Relaxed structures from a DFT study of C substituting for Si at the coincidence interface of Si-terminated NiSi2(111) with O-terminated α-quartz SiO2(0001)

They can include metastable forms and reference structures, such as a clean host or a free molecule. Learned potentials proposed many of the starting structures, and made any amorphous part.

A slab (CNi37O48Si93), relaxed in r2SCAN with the first 33 atoms held:
179
Lattice="9.52 3.2978 0 -7.616 6.5957 0 0 0 39.83" pbc="T T F"
Si -4.753 6.442 14.971
Si -0.022 7.899 14.964
Si -1.244 3.285 15.147
Si 3.394 4.51 15.31
O 3.27 1.289 15.575
O 0.032 6.485 15.743
O -1.68 4.636 15.944
O 0.027 9.118 16.041
O -0.311 2.35 16.1
O 2.839 5.8 16.13
O -5.038 5.407 16.185
O 3.867 3.497 16.533
Si -0.934 5.776 16.896
Si 3.783 1.877 17.036
Si 0.15 2.378 17.685
Si 2.154 5.787 17.652
Si 0.15 8.963 17.681
Si -5.512 5.615 17.757
Si 5.957 5.669 17.897
Ni -1.815 7.686 18.267
Ni 2.075 1.288 18.502
Ni 4.016 4.518 18.508
Ni 0.282 4.607 18.478
Ni 7.779 4.514 18.612
Ni 2.062 7.893 18.561
Ni -3.65 4.499 18.675
Si 0.188 0.184 19.118
Si 5.871 3.309 19.104
Si 3.953 6.721 19.136
Si 2.116 3.443 19.202
Si -1.652 3.479 19.181
Si -3.659 6.703 19.183
Si 0.157 6.785 19.164
O 6.503 5.006 6.499
O -1.654 6.469 6.519
O 3.001 8.058 6.521
O 1.878 3.21 6.592
O 7.27 3.971 7.473
O 2.552 2.161 7.618
O 3.389 6.952 7.631
O -1.048 5.5 7.658
Si 6.282 5.102 8.097
Si -2.12 6.659 8.057
Si 2.557 8.284 8.06
Si 1.56 3.323 8.174
O -3.593 6.28 8.53
O 1.031 8.222 8.509
O 0.141 2.892 8.77
O 4.914 4.625 8.767
O -2.545 2.991 8.952
O -6.207 6.036 9.011
O -1.568 7.864 8.975
O 2.234 4.483 9.077
Si -0.122 8.195 9.63
Si -1.129 3.175 9.727
Si -4.748 6.307 9.651
Si 3.676 4.713 9.793
O -0.964 4.665 10.328
O 2.784 1.16 10.357
O 7.367 3.019 10.396
O 3.72 6.165 10.495
O -4.415 5.138 10.729
O 0.253 7.02 10.681
O -1.153 2.114 10.948
O 3.824 3.553 10.915
Si -0.329 5.698 11.401
Si 3.158 2.21 11.523
Si 4.387 7.22 11.522
Si 7.902 4.001 11.572
O 0.898 5.053 12.245
O 1.783 2.583 12.303
O 9.199 3.354 12.264
O -1.568 6.122 12.336
O 3.182 7.824 12.387
O 4.255 1.544 12.488
O 5.462 6.502 12.491
O 6.713 4.217 12.66
Si 1.13 3.761 13.207
Si 2.359 8.917 13.215
Si -2.459 7.065 13.275
Si 5.924 5.343 13.522
O -0.34 3.454 13.808
O 1.262 8.058 14.028
O -3.474 6.052 14.055
O -6.125 6.485 14.112
O -1.446 7.94 14.193
O 4.628 4.77 14.31
O 2.152 3.993 14.433
O -2.619 2.598 14.68
Si -1.744 7.789 20.622
Si 0.226 4.54 20.742
Si 4.002 4.475 20.738
Si 2.103 1.247 20.752
Si 7.813 4.534 20.817
Si 2.096 7.835 20.787
Si -3.571 4.551 20.857
Ni 5.906 3.388 21.53
Ni 4.016 6.691 21.528
Ni 0.2 0.145 21.581
Ni -1.67 3.43 21.605
Ni 2.107 3.436 21.616
Ni -3.62 6.741 21.598
Ni 0.177 6.745 21.559
Si 0.215 2.328 22.325
Si 4.004 2.326 22.306
Si -5.523 5.612 22.288
Si -1.699 5.642 22.305
Si 2.087 5.64 22.29
Si 5.924 5.608 22.284
Si 0.197 8.931 22.29
Si 0.194 0.135 23.894
Si -1.686 3.437 23.902
Si 2.112 3.428 23.906
Si 5.896 3.426 23.851
Si -3.611 6.709 23.889
Si 0.204 6.746 23.867
Si 4.006 6.712 23.857
Ni 4.011 2.304 24.636
Ni -5.521 5.591 24.629
Ni -1.682 5.638 24.632
Ni 2.099 5.647 24.636
Ni 5.911 5.632 24.625
Ni 0.182 8.948 24.621
Ni 0.208 2.332 24.66
Si 2.1 1.184 25.404
Si -3.597 4.534 25.402
Si 0.226 4.539 25.43
Si 4.003 4.525 25.359
Si 7.798 4.551 25.422
Si -1.694 7.825 25.417
Si 2.082 7.835 25.421
Si 3.992 2.245 26.962
Si 0.198 2.324 26.989
Si -1.633 5.643 26.965
Si 0.158 8.97 26.963
Si -5.518 5.48 27.059
Si 2.206 5.697 27.057
Si 5.807 5.7 27.051
Ni 4.002 4.387 27.601
Ni 2.069 1.151 27.675
Ni 0.253 4.528 27.722
Ni -3.482 4.615 27.667
Ni 7.792 4.567 27.71
Ni -1.687 7.816 27.726
Ni 1.973 7.899 27.699
Si -1.686 3.448 28.521
Si 2.125 3.37 28.475
Si 5.899 3.438 28.495
Si -3.618 6.743 28.519
Ni 4.015 6.716 28.549
Si 0.174 0.137 28.553
Si 0.202 6.71 28.553
Si 4.003 4.73 29.863
Si 2.104 1.226 30.043
Si -3.715 4.498 30.005
Si 2.219 7.772 30.025
Si 0.209 4.523 30.086
Si 7.847 4.501 30.051
Si -1.685 7.873 30.082
Ni 2.109 3.425 30.7
Ni 5.908 3.485 30.742
Ni 0.228 0.108 30.848
Ni -1.714 3.423 30.773
Ni 0.241 6.718 30.83
Ni -3.613 6.787 30.78
Ni 3.97 6.748 31.039
Si -1.733 5.708 31.488
Si -5.447 5.633 31.618
Si 0.206 8.896 31.607
Si 2.003 5.525 31.762
Si 0.199 2.202 31.886
Si 3.99 2.194 31.978
Ni 4.112 4.556 32.122
Si 6.398 5.059 32.43
C -1.455 2.601 32.67
Si -2.43 4.101 33.039
Si 2.087 3.404 33.11
Si 5.991 2.853 33.163
Si 4.693 6.76 33.275

A slab (CNi37O48Si93), relaxed in r2SCAN with the first 33 atoms held:
179
Lattice="9.52 3.2978 0 -7.616 6.5957 0 0 0 39.83" pbc="T T F"
Si -4.753 6.442 14.971
Si -0.022 7.899 14.964
Si -1.244 3.285 15.147
Si 3.394 4.51 15.31
O 3.27 1.289 15.575
O 0.032 6.485 15.743
O -1.68 4.636 15.944
O 0.027 9.118 16.041
O -0.311 2.35 16.1
O 2.839 5.8 16.13
O -5.038 5.407 16.185
O 3.867 3.497 16.533
Si -0.934 5.776 16.896
Si 3.783 1.877 17.036
Si 0.15 2.378 17.685
Si 2.154 5.787 17.652
Si 0.15 8.963 17.681
Si -5.512 5.615 17.757
Si 5.957 5.669 17.897
Ni -1.815 7.686 18.267
Ni 2.075 1.288 18.502
Ni 4.016 4.518 18.508
Ni 0.282 4.607 18.478
Ni 7.779 4.514 18.612
Ni 2.062 7.893 18.561
Ni -3.65 4.499 18.675
Si 0.188 0.184 19.118
Si 5.871 3.309 19.104
Si 3.953 6.721 19.136
Si 2.116 3.443 19.202
Si -1.652 3.479 19.181
Si -3.659 6.703 19.183
Si 0.157 6.785 19.164
O 6.504 5.008 6.498
O -1.656 6.465 6.518
O 3.001 8.059 6.521
O 1.876 3.208 6.591
O 7.269 3.971 7.473
O 2.55 2.159 7.617
O 3.388 6.953 7.63
O -1.05 5.497 7.657
Si 6.281 5.102 8.096
Si -2.121 6.656 8.056
Si 2.556 8.284 8.059
Si 1.558 3.322 8.173
O -3.594 6.277 8.531
O 1.03 8.222 8.507
O 0.139 2.891 8.769
O 4.912 4.625 8.764
O -2.547 2.989 8.954
O -6.208 6.035 9.011
O -1.569 7.863 8.973
O 2.232 4.482 9.075
Si -0.123 8.194 9.628
Si -1.13 3.173 9.728
Si -4.749 6.306 9.651
Si 3.674 4.713 9.791
O -0.965 4.662 10.329
O 2.785 1.16 10.356
O 7.365 3.018 10.395
O 3.718 6.165 10.492
O -4.417 5.137 10.73
O 0.252 7.018 10.679
O -1.153 2.111 10.948
O 3.824 3.553 10.914
Si -0.33 5.698 11.4
Si 3.158 2.21 11.522
Si 4.388 7.217 11.521
Si 7.904 3.997 11.571
O 0.897 5.053 12.245
O 1.783 2.584 12.302
O 9.203 3.346 12.256
O -1.569 6.124 12.334
O 3.186 7.817 12.394
O 4.255 1.545 12.488
O 5.465 6.495 12.485
O 6.718 4.213 12.664
Si 1.13 3.761 13.206
Si 2.361 8.914 13.215
Si -2.459 7.066 13.274
Si 5.926 5.34 13.521
O -0.34 3.454 13.808
O 1.261 8.059 14.028
O -3.474 6.053 14.055
O -6.125 6.485 14.111
O -1.446 7.94 14.192
O 4.628 4.77 14.309
O 2.152 3.993 14.433
O -2.619 2.598 14.68
Si -1.745 7.788 20.62
Si 0.228 4.54 20.742
Si 4.002 4.475 20.738
Si 2.104 1.248 20.753
Si 7.816 4.536 20.819
Si 2.096 7.836 20.788
Si -3.568 4.55 20.857
Ni 5.908 3.388 21.522
Ni 4.016 6.691 21.524
Ni 0.201 0.145 21.586
Ni -1.667 3.432 21.608
Ni 2.108 3.435 21.617
Ni -3.621 6.739 21.595
Ni 0.176 6.744 21.558
Si 0.217 2.328 22.33
Si 4.008 2.324 22.302
Si -5.521 5.61 22.291
Si -1.7 5.644 22.307
Si 2.088 5.641 22.288
Si 5.925 5.608 22.279
Si 0.196 8.93 22.29
Si 5.9 3.426 23.843
Si 0.195 0.135 23.899
Si -1.683 3.441 23.905
Si 2.117 3.424 23.907
Si -3.612 6.705 23.885
Si 0.207 6.743 23.866
Si 4.009 6.711 23.855
Ni 4.022 2.3 24.628
Ni -5.522 5.588 24.636
Ni -1.685 5.644 24.635
Ni 2.106 5.645 24.633
Ni 5.913 5.632 24.615
Ni 0.181 8.944 24.621
Ni 0.211 2.334 24.669
Si 2.111 1.184 25.397
Si -3.594 4.531 25.404
Si 0.227 4.548 25.426
Si 4.01 4.519 25.353
Si 7.795 4.547 25.416
Si -1.692 7.826 25.433
Si 2.079 7.83 25.421
Si 4.007 2.235 26.953
Si 0.204 2.326 26.989
Si -1.634 5.658 26.969
Si 5.81 5.692 27.04
Si 0.157 8.964 26.962
Si -5.519 5.466 27.062
Si 2.214 5.688 27.055
Ni 4.017 4.366 27.596
Ni 2.093 1.152 27.67
Ni -3.471 4.604 27.675
Ni 0.249 4.55 27.715
Ni 7.792 4.561 27.702
Ni 1.962 7.884 27.699
Ni -1.682 7.826 27.764
Si 2.107 3.371 28.428
Si 0.191 0.129 28.505
Si -1.664 3.448 28.491
Si 5.903 3.433 28.519
Si -3.602 6.739 28.521
Ni 4.013 6.701 28.509
Si 0.195 6.719 28.591
Si 3.932 4.675 29.838
Si 2.131 1.215 30.035
Si -3.771 4.466 29.97
Si 7.852 4.463 30.023
Si 2.182 7.779 30.027
Si 0.161 4.556 30.09
Si -1.716 7.863 30.156
Ni 2.048 3.429 30.649
Ni 0.274 0.106 30.786
Ni -1.733 3.37 30.764
Ni 5.881 3.475 30.799
Ni -3.617 6.693 30.797
Ni 0.19 6.757 30.893
Ni 3.901 6.683 31.006
Si 5.906 5.645 31.518
Si -1.733 5.629 31.562
Si 0.253 8.97 31.613
Si 3.87 2.256 31.66
Si -5.473 5.588 31.664
Si 1.913 5.509 31.791
Si 0.2 2.162 31.865
Ni 3.979 4.496 32.132
C -1.521 2.356 32.685
Si 2.024 3.393 33.101
Si -2.431 3.923 33.068
Si 6.959 4.02 33.173
Si 4.582 6.868 33.277

A slab (Ni37O48Si94), relaxed in r2SCAN with the first 33 atoms held:
179
Lattice="9.52 3.2978 0 -7.616 6.5957 0 0 0 39.83" pbc="T T F"
Si -4.753 6.442 14.971
Si -0.022 7.899 14.964
Si -1.244 3.285 15.147
Si 3.394 4.51 15.31
O 3.27 1.289 15.575
O 0.032 6.485 15.743
O -1.68 4.636 15.944
O 0.027 9.118 16.041
O -0.311 2.35 16.1
O 2.839 5.8 16.13
O -5.038 5.407 16.185
O 3.867 3.497 16.533
Si -0.934 5.776 16.896
Si 3.783 1.877 17.036
Si 0.15 2.378 17.685
Si 2.154 5.787 17.652
Si 0.15 8.963 17.681
Si -5.512 5.615 17.757
Si 5.957 5.669 17.897
Ni -1.815 7.686 18.267
Ni 2.075 1.288 18.502
Ni 4.016 4.518 18.508
Ni 0.282 4.607 18.478
Ni 7.779 4.514 18.612
Ni 2.062 7.893 18.561
Ni -3.65 4.499 18.675
Si 0.188 0.184 19.118
Si 5.871 3.309 19.104
Si 3.953 6.721 19.136
Si 2.116 3.443 19.202
Si -1.652 3.479 19.181
Si -3.659 6.703 19.183
Si 0.157 6.785 19.164
O 6.505 5.006 6.503
O -1.661 6.457 6.521
O 2.996 8.06 6.522
O 1.873 3.201 6.595
O 7.266 3.967 7.478
O 2.549 2.155 7.623
O 3.384 6.951 7.629
O -1.053 5.491 7.662
Si 6.279 5.099 8.101
Si -2.125 6.65 8.06
Si 2.552 8.282 8.061
Si 1.555 3.317 8.176
O -3.597 6.271 8.536
O 1.026 8.221 8.509
O 0.136 2.886 8.773
O 4.906 4.624 8.765
O -2.55 2.984 8.961
O -6.211 6.032 9.014
O -1.572 7.858 8.974
O 2.227 4.479 9.078
Si -0.127 8.189 9.63
Si -1.132 3.167 9.733
Si -4.753 6.302 9.655
Si 3.669 4.711 9.793
O -0.967 4.656 10.334
O 2.782 1.157 10.359
O 7.358 3.012 10.399
O 3.712 6.164 10.493
O -4.422 5.135 10.736
O 0.251 7.013 10.678
O 3.821 3.552 10.915
O -1.152 2.103 10.952
Si -0.329 5.693 11.402
Si 3.158 2.207 11.524
Si 4.391 7.208 11.525
Si 7.909 3.987 11.574
O 9.215 3.331 12.242
O 0.9 5.049 12.244
O 1.784 2.579 12.306
O -1.565 6.12 12.34
O 3.2 7.801 12.418
O 4.258 1.542 12.485
O 5.476 6.476 12.473
O 6.733 4.2 12.678
Si 1.131 3.759 13.207
Si 2.366 8.908 13.216
Si -2.458 7.064 13.276
Si 5.931 5.332 13.522
O -0.34 3.453 13.808
O 1.26 8.06 14.027
O -3.475 6.052 14.054
O -6.126 6.488 14.113
O -1.447 7.939 14.195
O 4.629 4.767 14.309
O 2.151 3.993 14.434
O -2.62 2.6 14.681
Si -1.746 7.787 20.62
Si 0.227 4.54 20.742
Si 4.002 4.474 20.738
Si 2.105 1.246 20.753
Si 7.817 4.533 20.819
Si 2.094 7.834 20.788
Si -3.571 4.548 20.857
Ni 5.907 3.385 21.524
Ni 4.013 6.689 21.528
Ni 0.203 0.144 21.587
Ni -1.667 3.43 21.601
Ni 2.108 3.435 21.615
Ni -3.621 6.737 21.598
Ni 0.174 6.744 21.561
Si 0.216 2.329 22.328
Si 4.005 2.323 22.301
Si -5.521 5.609 22.295
Si -1.7 5.64 22.309
Si 2.085 5.639 22.29
Si 5.925 5.607 22.276
Si 0.198 8.93 22.291
Si 5.898 3.422 23.845
Si 0.198 0.135 23.899
Si -1.687 3.436 23.898
Si 2.112 3.425 23.904
Si -3.612 6.702 23.889
Si 0.201 6.744 23.869
Si 4.002 6.709 23.858
Ni 4.014 2.298 24.629
Ni -5.519 5.586 24.644
Ni -1.686 5.633 24.638
Ni 2.092 5.644 24.639
Ni 5.911 5.628 24.609
Ni 0.185 8.948 24.626
Ni 0.208 2.336 24.665
Si 4.003 4.522 25.343
Si 2.102 1.184 25.399
Si -3.595 4.522 25.41
Si 0.222 4.542 25.444
Si 7.795 4.553 25.419
Si -1.693 7.822 25.415
Si 2.081 7.829 25.421
Si 3.997 2.237 26.951
Si 0.194 2.326 26.989
Si -1.64 5.639 26.971
Si 5.81 5.684 27.032
Si 0.166 8.967 26.963
Si -5.519 5.462 27.072
Si 2.195 5.683 27.062
Ni 4.004 4.38 27.58
Ni 2.076 1.153 27.674
Ni -3.477 4.579 27.685
Ni 7.791 4.575 27.708
Ni -1.681 7.82 27.726
Ni 1.97 7.879 27.701
Ni 0.236 4.532 27.75
Si 2.116 3.372 28.436
Si 0.167 0.125 28.506
Si 5.901 3.437 28.462
Si -3.604 6.726 28.481
Si -1.678 3.439 28.556
Si 0.196 6.714 28.578
Ni 3.998 6.7 28.567
Si 3.957 4.659 29.842
Si 2.101 1.187 30.021
Si -3.769 4.432 29.998
Si 2.222 7.728 30.038
Si 0.175 4.531 30.129
Si 7.837 4.473 30.051
Si -1.704 7.831 30.094
Ni 2.099 3.409 30.664
Ni 5.863 3.45 30.698
Ni -3.626 6.68 30.739
Ni -7.376 6.67 30.784
Ni -1.718 3.369 30.875
Ni 0.198 6.738 30.871
Ni 3.931 6.608 31.075
Si 3.927 2.196 31.548
Si -5.493 5.607 31.649
Si -1.734 5.66 31.562
Si 0.18 8.953 31.617
Si 0.326 2.222 31.737
Si 5.927 5.636 31.674
Si 1.955 5.517 31.801
Ni 4.081 4.322 32.178
Si 2.034 3.496 33.136
Si -1.573 2.193 33.173
Si 6.326 3.604 33.152
Si -2.649 4.207 33.16
Si 4.44 7.145 33.329
